Calculated properties

adsorbed HCl on α-quartz SiO2(0001) carrying 9.7 F per square nanometre, associative (non-dissociative) adsorption at 0.70 nm⁻² | r2SCAN+rVV10 | deformation energy of the surface 0.02 eV | deformation energy of the adsorbate 0.00 eV | interaction energy of the deformed adsorbate and surface -0.24 eV | nonlocal dispersion term of the adsorption energy -0.10 eV | zero-point energy change on adsorption 0.03 eV | highest harmonic wavenumber of the adsorbate 2937 cm-1